First-principles data

Within r2SCAN meta-GGA, CuPd₂Ni₈ (space group #2) is found to have an intraband plasma frequency of 5.20 eV, a √⟨v_F²⟩ of 3.39 ×10⁵ m/s, a resistivity–mean free path product (ρλ) of 9.56 ×10⁻¹⁶ Ω m², a minimum unscreened plasma frequency of 4.93 eV, a maximum Drude plasma frequency of 5.43 eV and a ρλ product along the best axis of 8.82 ×10⁻¹⁶ Ω m². Within r2SCAN meta-GGA, Al₂CuLa₂ (space group #12) is found to have an intraband plasma frequency of 2.73 eV, a √⟨v_F²⟩ of 3.02 ×10⁵ m/s, a resistivity–mean free path product (ρλ) of 22.1 ×10⁻¹⁶ Ω m², a minimum unscreened plasma frequency of 2.22 eV, a maximum Drude plasma frequency of 3.03 eV and a ρλ product along the best axis of 18.6 ×10⁻¹⁶ Ω m². Ni₉S₈ (space group #225) was studied in r2SCAN meta-GGA, where its intraband plasma frequency equals 2.85 eV, its √⟨v_F²⟩ equals 2.46 ×10⁵ m/s, its resistivity–mean free path product (ρλ) equals 16.5 ×10⁻¹⁶ Ω m² and its degree of spin polarization of the current equals 40 %. Zn₂Rh₇Ba₃ (space group #166) was studied in r2SCAN meta-GGA, where its intraband plasma frequency equals 2.93 eV, its √⟨v_F²⟩ equals 2.80 ×10⁵ m/s, its resistivity–mean free path product (ρλ) equals 17.2 ×10⁻¹⁶ Ω m², its minimum unscreened plasma frequency equals 1.58 eV, its maximum Drude plasma frequency equals 3.41 eV and its ρλ product along the best axis equals 12.9 ×10⁻¹⁶ Ω m². Zn₅Ni₆Y₃ (space group #71) was studied in r2SCAN meta-GGA, where its intraband plasma frequency equals 3.54 eV, its √⟨v_F²⟩ equals 3.49 ×10⁵ m/s, its resistivity–mean free path product (ρλ) equals 14.6 ×10⁻¹⁶ Ω m², its minimum unscreened plasma frequency equals 3.10 eV, its maximum Drude plasma frequency equals 4.27 eV and its ρλ product along the best axis equals 10.2 ×10⁻¹⁶ Ω m². Within r2SCAN meta-GGA, Ga₂NiY (space group #63) is found to have an intraband plasma frequency of 4.01 eV, a √⟨v_F²⟩ of 5.52 ×10⁵ m/s, a resistivity–mean free path product (ρλ) of 17.7 ×10⁻¹⁶ Ω m², a minimum unscreened plasma frequency of 3.15 eV, a maximum Drude plasma frequency of 4.90 eV and a ρλ product along the best axis of 11.8 ×10⁻¹⁶ Ω m². Within r2SCAN meta-GGA, Sn₆GaSr₂ (space group #38) is found to have an intraband plasma frequency of 4.16 eV, a √⟨v_F²⟩ of 8.07 ×10⁵ m/s, a resistivity–mean free path product (ρλ) of 24.7 ×10⁻¹⁶ Ω m², a minimum unscreened plasma frequency of 2.23 eV, a maximum Drude plasma frequency of 5.04 eV and a ρλ product along the best axis of 18.0 ×10⁻¹⁶ Ω m². Within r2SCAN meta-GGA, B2 RhFe (space group #221) is found to have an intraband plasma frequency of 5.59 eV, a √⟨v_F²⟩ of 4.32 ×10⁵ m/s, a resistivity–mean free path product (ρλ) of 9.34 ×10⁻¹⁶ Ω m² and a degree of spin polarization of the current of 42 %. Within r2SCAN meta-GGA, AuMg₅Y₆ (space group #65) is found to have an intraband plasma frequency of 2.74 eV, a √⟨v_F²⟩ of 3.09 ×10⁵ m/s, a resistivity–mean free path product (ρλ) of 21.7 ×10⁻¹⁶ Ω m², a minimum unscreened plasma frequency of 2.37 eV, a maximum Drude plasma frequency of 2.93 eV and a ρλ product along the best axis of 19.0 ×10⁻¹⁶ Ω m². Ti₂LaBaO₆ (space group #123) was studied in r2SCAN+U, where its intraband plasma frequency equals 2.71 eV, its √⟨v_F²⟩ equals 4.39 ×10⁵ m/s, its resistivity–mean free path product (ρλ) equals 29.4 ×10⁻¹⁶ Ω m², its minimum unscreened plasma frequency equals 2.70 eV, its maximum Drude plasma frequency equals 2.72 eV and its ρλ product along the best axis equals 28.8 ×10⁻¹⁶ Ω m². Within r2SCAN meta-GGA, Rh₃YGe₂ (space group #191) is found to have an intraband plasma frequency of 5.00 eV, a √⟨v_F²⟩ of 8.15 ×10⁵ m/s, a resistivity–mean free path product (ρλ) of 17.3 ×10⁻¹⁶ Ω m², a minimum unscreened plasma frequency of 2.68 eV, a maximum Drude plasma frequency of 7.79 eV and a ρλ product along the best axis of 7.73 ×10⁻¹⁶ Ω m². Within r2SCAN meta-GGA, ordered W₀.₇₅Mo₀.₂₅ (space group #225) is found to have an intraband plasma frequency of 7.18 eV, a √⟨v_F²⟩ of 8.75 ×10⁵ m/s and a resistivity–mean free path product (ρλ) of 8.94 ×10⁻¹⁶ Ω m².